1. ordered K1.5Rb1.5H2F (C2, no. 5): DFT (r2SCAN) formation energy -1.14 eV per atom
2. BaIrAlO6 (P-31c, no. 163): DFT (r2SCAN) formation energy -1.95 eV per atom
3. ScAgHfS4 (Imma, no. 74): DFT-PBEsol formation energy -1.44 eV per atom
4. Pd2NiSn (P4/nmm, no. 129): vdW-DF-C09 formation energy -0.34 eV per atom
5. AuAg2Sn4 (C2/m): hybrid DFT (HSE06) (remark: doubtful: it includes the strain energy of another functional's geometry) formation energy 0.01 eV per atom
6. InBiTe2 (C2/c, no. 15): hybrid DFT (HSE06) (remark: doubtful: it includes the strain energy of another functional's geometry) formation energy -0.10 eV per atom
7. LaPdSn2 (Pnma, no. 62): DFT-PBEsol formation energy -0.79 eV per atom
8. Al3Ga3N3P2As (P1, no. 1): DFT-PBEsol formation energy -0.53 eV per atom
9. Mg2AgAuS4 (Cmmm, no. 65): DFT-PBEsol formation energy -0.67 eV per atom
10. Ag2O (Imma, no. 74): hybrid DFT (HSE06) (remark: doubtful: it includes the strain energy of another functional's geometry) formation energy 0.01 eV per atom [measured: Ag2O (cubic, Pn-3m): formation enthalpy = -31 kJ/mol (298 K)]
11. Mg2PdAl (P63/mmc, no. 194): DFT-PBEsol formation energy -0.50 eV per atom
12. Nb4W2Mo3 (P-3m1): DFT-PBEsol formation energy -0.09 eV per atom